[DD-PBE0 on HSE06 geometries] monoclinic HfO2 [P21/c], Cu_i-La_Hf pair, charge -1, spin 1/2, about C1 symmetry, nucleus: Cu with 3 O at 1.94 to 2.23 Å and 4 Hf at 2.59 to 2.77 Å, part of the defect and with the most spin (remark: transition-metal guests' couplings missed their lab check; this charge is never the stable one; the orbital term is left out, and may be large): ⁶³Cu anisotropic hyperfine constant b (A∥ = a + 2b) = 40.1 MHz
[DD-PBE0 on HSE06 geometries] ZnO, Si_Zn-Cu_Zn pair, charge +2, spin 1/2, about C1 symmetry, nucleus: Cu with 3 O at 1.88 to 1.89 Å, part of the defect and with the most spin (remark: transition-metal guests' couplings missed their lab check; the orbital term is left out, and may be large): ⁶³Cu anisotropic hyperfine constant b (A∥ = a + 2b) = -279 MHz
[DD-PBE0 on HSE06 geometries] diamond-cubic Ge [Fd-3m], Cu on Ge's site, at the measured lattice, charge -1, spin 1, about C3v symmetry, nucleus: Cu with 4 Ge at 2.31 to 2.35 Å, part of the defect and with the most spin (remark: transition-metal guests' couplings missed their lab check; the ground state is unsure; probably depends on the cell's size; sensitive to the k-mesh; rough, as it's sensitive to the k-mesh; the orbital term is left out, and may be large): ⁶³Cu anisotropic hyperfine constant b (A∥ = a + 2b) = -21.1 MHz
[r2SCAN on HSE06 geometries] alpha-Al2O3 [R-3c], Zn on Al's site next to interstitial Cu, charge +1, spin 1/2, about C1 symmetry, nucleus: Cu with 6 O at 1.95 to 2.09 Å, 1 Zn at 2.18 Å and 1 Al at 2.28 Å, part of the defect and with the most spin (remark: transition-metal guests' couplings missed their lab check; the orbital term is left out, and may be large): ⁶³Cu anisotropic hyperfine constant b (A∥ = a + 2b) = -245 MHz